First-principles data

With hybrid DFT (HSE06), we obtain for triclinic AgAuHg2S2 (#2) (remark: doubtful: it includes the strain energy of another functional's geometry) an energy of mixing from AuHgS and AgHgS in the C2/m structure of -4.995 meV/atom.
With DFT (PBEsol), we obtain for AgAu3Hg4S4 (P-1) (remark: doubtful: the cell and its end members may not have kept one structure) an energy of mixing from AuHgS and AgHgS in the C2/m structure of 1.004 meV/atom.